[PBE0-D3(BJ) on r²SCAN+rVV10 geometries] borophosphosilicate glass with three B and two P to 14 Si (modelled as Si28B6P4O75), reaction P-O + HF → P-F + H-O of one molecule with one P-O bond, at one 1.56 Å bond picked as typical, with the attacked P bonded to 4 O, and the leaving O to 1 P and 1 Si at an angle of 151° to the bond (remark: not checked against measurements; the glass is a bond-switching model): E(pre-reaction complex) − E(empty glass) − E(free molecule) = -0.44 eV
[r²SCAN on r²SCAN+rVV10 geometries] amorphous carbon-doped silicon oxide (SiCOH) with a methyl/Si molar ratio of two thirds (represented by Si₂₇C₁₈O₄₅H₅₄), reaction Si-O + H2O → Si-OH + H-O of one molecule with one Si-O bond, attack on Si bonded to 4 O, cleaving one typical 1.61 Å bond to O that bridges 2 Si at 145° (remark: not checked against measurements; the glass is a bond-switching model): E(pre-reaction complex) − E(empty glass) − E(free molecule) = -0.34 eV
[r²SCAN+rVV10] regular-density glassy SiO₂ (structure created by bond switching), reaction Si-O + NH3 → Si-NH2 + H-O of one molecule with one Si-O bond, attack on Si bonded to 4 O, cleaving one typical 1.61 Å bond to O that bridges 2 Si at 146° (remark: not checked against measurements; the glass is a bond-switching model; other bonds change too): E(pre-reaction complex) − E(empty glass) − E(free molecule) = -0.11 eV
[rev-vdW-DF2 on r²SCAN+rVV10 geometries] a-SiN:H with 20 at.% H (Si₄₄N₆₂H₂₆ model), reaction Si-H + H2O → Si-OH + H2 of one molecule with one Si-H bond, one bond (1.48 Å) selected as representative, nearest neighbors of the attacked Si: H 1.48 Å, N 1.74 Å, N 1.75 Å, N 1.78 Å, leaving H bonded to 1 Si (remark: not checked against measurements; the glass is a bond-switching model): E(pre-reaction complex) − E(empty glass) − E(free molecule) = -0.65 eV
[r²SCAN on r²SCAN+rVV10 geometries] fluorosilicate glass (SiOF) with 7% F (modelled as Si36F8O68), reaction Si-O + NH3 → Si-NH2 + H-O of one molecule with one Si-O bond, at one 1.63 Å bond picked for a low transition state and for a low product, with the attacked Si bonded to 4 O, and the leaving O to 2 Si at an angle of 123° to the bond (remark: not checked against measurements; the glass is a bond-switching model; other bonds change too): E(pre-reaction complex) − E(empty glass) − E(free molecule) = -0.23 eV
[r²SCAN+rVV10] amorphous hydrogenated silicon carbonitride (a-SiCN:H) containing 39 at.% hydrogen (Si₃₆N₂₂C₂₈H₅₄ model), reaction Si-H + HF → Si-F + H2 of one molecule with one Si-H bond, single site chosen for low TS energy, bond length: 1.5 Å, attacked Si coordination: 1 H + 2 N + 1 C, leaving H coordination: 1 Si (remark: not checked against measurements; the glass is a bond-switching model): E(pre-reaction complex) − E(empty glass) − E(free molecule) = -0.43 eV
[r²SCAN+rVV10] SiN:H (Si-rich, amorphous, H content 13 at.%, model Si₅₂N₅₆H₁₆), reaction Si-N + H2 → Si-H + H-N of one molecule with one Si-N bond, Si bonded to 2 N and 2 Si is attacked and N bonded to 3 Si leaves, its back bonds at 112° and 115° to the one 1.79 Å bond chosen for a low TS (remark: not checked against measurements; the glass is a bond-switching model): E(pre-reaction complex) − E(empty glass) − E(free molecule) = 0.23 eV
[r²SCAN+rVV10] P-doped silica glass (PSG, atomic P/Si = 1/8, Si₃₂P₄O₇₄ supercell), reaction P-O + HF → P-F + H-O of one molecule with one P-O bond, at a representative 1.55 Å P–O bond, attacked P coordinated by 4 O, leaving O by 1 P and 1 Si, P–O–Si angle 147° (remark: not checked against measurements; the glass is a bond-switching model): E(pre-reaction complex) − E(empty glass) − E(free molecule) = -0.67 eV